[hybrid DFT (HSE06)] alpha-quartz silicon(IV) oxide, nearest-neighbor B_Si–C_O pair, charge 0, spin 1/2, about C1 symmetry, nucleus: O with 2 Si at 1.61 to 1.63 Å, 2.93 Å from the atom with the most spin: isotropic hyperfine interaction with the oxygen-17 nucleus = -10.2 MHz, anisotropic ¹⁷O hyperfine coupling constant b (A∥ = a + 2b) = -1.68 MHz, C_Q(¹⁷O) = -5.69 MHz, EFG asymmetry parameter η = 0.11, local spin population from Voronoi analysis = 0.012 electrons, net s-electron spin within the atom's projector augmented-wave sphere = 0.001 electrons